Simulation summary

1. MgCu2GeSe3Te in Cm, on the lattice of MgCu2SiSe3Te: HSEsol+SOC calculated direct gap E_g,dir 1.145 eV
2. Cs2 F6 Na1 Rh1 in Fm-3m, #225, under biaxial strain of +4.5% in the (001) plane, other dimensions fixed: DFT-HSE06 calculated direct gap E_g,dir 4.322 eV
3. Al3 As5 B2 in Imm2, #44: WC calculated direct gap E_g,dir 0.680 eV
4. O6 Sn1 Sr2 Ti1 in C2/m, #12: TASK calculated direct gap E_g,dir 4.019 eV
5. Mg2ZnCdPt2O8 in Imm2, -0.5% uniaxial strain along [010]: DFT-HSE06 calculated direct gap E_g,dir 2.701 eV
6. Au2 Cs1 Rb1 Se4 Te2 in C2, #5, uniaxial strain ε = +1% along [100]: DFT-HSE06 calculated direct gap E_g,dir 2.005 eV
7. PbCd3S4 in Cm, +3% biaxial strain in the (100) plane: DFT-PBEsol calculated direct gap E_g,dir 1.749 eV
8. Ga1 H4 In1 Na2 in Amm2, #38, uniaxial strain ε = +0.8% along [001]: SOGGA11 calculated direct gap E_g,dir 1.074 eV